DFT results

ordered ZnS0.5Se0.5 [P3m1], (11-20) plane strained biaxially by +3%, remaining dimensions unchanged by HSE06@PBE → theoretical minimum direct band gap 2.093 eV